First-principles data

With RPBE, we obtain for the (0001) surface plane of Fe6CoGe (iron cobalt germanide) in R-3m, no. 166 (remark: on (0001), next to Fe) a RPBE energy of the H2 dissociation transition state relative to the gas-phase molecule and clean surface of 0.10 eV and a final-state energy EFS for H2 dissociation (adjacent fragments, RPBE) of -0.66 eV. With RPBE, we obtain for the (0001) surface of Cs3Ag3Bi2 in R-3m (remark: on (0001), next to Bi and Cs) a RPBE energy of the H2 dissociation transition state relative to the gas-phase molecule and clean surface of 1.82 eV.